First-principles data

LC-ωPBE-D3(BJ)/SMD//B3LYP-D4 run on aqueous HF + HCl etch step that breaks the Si-O bond of the SiO2 model cluster SiF3-OSi(OH)3, 3 further explicit waters, etchant at 1 mol/L, its parts already together, associative path (remark: this method missed its lab check; in ωB97M-V/SMD it lies below a neighboring minimum, so is no barrier from that side) finished: Gibbs energy of the third transition state relative to the separated reactants (H transfer, 25 °C) = 17.2 kJ/mol